compound & space group & system & theory & remark & configuration-coordinate difference ΔQ between the q = +3 and q = +2 equilibrium geometries [amu^½ Å] & maximum atomic displacement between charge states +3 and +2 [angstrom] \\
\hline
monoclinic HfO2 & P21/c & Si on Hf's site next to W on Hf's site, net spin 1 μB at charge +3 and 0 μB at charge +2 & DD-r2SCAN & the same atoms are lower as another defect & 3.42 & 0.21 \\